Simulation summary

ScRh2Al (Fm-3m)
functional: r²SCAN
wavelength (dip in reflectance): 500 nm
reflectance (dip in reflectance): 28 %

MgTi2Co3 (P4/mmm)
functional: r²SCAN
quadrupole coupling size (Ti): 5.20 MHz
highest NQR line (Ti): 1.11 MHz

Ba5Sn2Bi5 (C2/m), 119Sn Mössbauer spectrum
functional: r2SCAN+rVV10
isomer shift against CaSnO3 or SnO2 (Sn): 2.43 mm/s
quadrupole splitting (Sn): 1.54 mm/s
field gradient Vzz (Sn): -18.3 ×10²¹ V/m²
field gradient's asymmetry (Sn): 0.27

Nb2MnFe5B2 (P4/mbm)
functional: r²SCAN
largest spin moment within a sphere: 2.78 μB
mean spin splitting in the top 1 eV of filled states: 0.022 eV
mean spin splitting in the bottom 1 eV of empty states: 0.029 eV
best other order less best altermagnet: 0.3 meV per magnetic atom